crystal, space group, theory, result
ScNbSe4, P2/m, DFT (r2SCAN), density 5.08 g/cm³; energy above competing phases 61 meV/atom; cohesive energy 4.70 eV/atom; states at Fermi level 0.14 per eV per atom
Dy3NiAl3Si2, "P-62m, No. 189", DFT-PBE, density 6.68 g/cm³; energy above competing phases -22 meV/atom; states at Fermi level 0.43 per eV per atom
Nb7Rh, Pm-3, DFT-PBE, density 8.76 g/cm³; energy above competing phases 55 meV/atom; cohesive energy 6.93 eV/atom; states at Fermi level 1.18 per eV per atom
Tm(OH)2Cl, "P2_1/m, No. 11", DFT-PBE, density 5.53 g/cm³; energy above competing phases -4 meV/atom